Calculated properties

Crystal, Symmetry, Case, Theory, Bulk modulus B0 [GPa], measured
tetragonal NiIn2, I4/mcm, -, PBEsol, 90, -
zinc-blende CdS, -, -, PBEsol, 62, "CdS (wurtzite, P63mc): bulk modulus 62 GPa (298 K)"
half-Heusler ZrCoBi, -, -, PBEsol, 134, -
tetragonal AgAlSi, P4/nmm, -, PBEsol, 87, -
rhombohedral HgZnSe2, R3m, -, PET-OMAD-S (machine-learned potential), 55, -
cubic CdAgSb, F-43m, -, PBEsol, 73, -
TaTiMo2, Fm-3m, -, r²SCAN, 208, -
tetragonal RuCoSi2, P4/mmm, -, PET-OMAD-S (machine-learned potential), 241, -
ZrTi3Ni4Sn4, P-43m, -, PBEsol, 136, -
Hf2ZrC2N, P3m1, -, r²SCAN, 251, -
rhombohedral LiNbO3, R3c, under 16 GPa pressure, PET-OMAD-S (machine-learned potential), 169, LiNbO3 (R3c) at ambient pressure: bulk modulus 112 GPa
cubic Hf3Ge, Pm-3n, -, PET-OMAD-S (machine-learned potential), 111, -
Heusler ScAu2Al, -, -, PBEsol, 132, -
cubic Cd4Te3S, P-43m, -, PBEsol, 46, -
tetragonal AlCoCu2, P4mm, -, MACE-MPA-0 (machine-learned potential), 152, -
fluorite-type AuIn2, -, under 2 GPa pressure, PBEsol, 83, -
cubic RuWMo2, Fm-3m, -, r²SCAN, 291, -
tetragonal WVC, I-4m2, -, PBEsol, 248, -
CsCl-type OsAl, -, -, PBEsol, 256, -
tetragonal Sr2SeS, P4/mmm, -, PBEsol, 49, -
trigonal SrGaSiH, P3m1, -, PBEsol, 55, -
tetragonal Lu2VPO8, I-4m2, -, PET-OMAD-S (machine-learned potential), 132, -
CdZnSe2, P-4m2, -, PBEsol, 58, -
zircon-type ScPO4, I41/amd, -, PET-OMAD-S (machine-learned potential), 158, -
tetragonal SrPd2Si2, I4/mmm, -, PBEsol, 103, -
tetragonal TaRuCo2, P4/mmm, -, PBE, 256, -
rock-salt CaSe, Fm-3m, -, PBEsol, 52, "bulk modulus 52 GPa (298 K, isothermal)"
tetragonal RhNiTi2, P4/mmm, -, MACE-MPA-0 (machine-learned potential), 153, -
rock-salt RbBr, -, -, PBEsol, 14, "bulk modulus 13 GPa (NaCl structure, 298 K, adiabatic)"
wurtzite InSb, P63mc, -, PBEsol, 43, "InSb (phase not stated): bulk modulus 47.9 GPa (77.6 K, from single-crystal elastic constants)"
tetragonal SiSe2, P41212, -, PBEsol, 22, -
GaAl2N3, P3m1, -, PET-OMAD-S (machine-learned potential), 190, -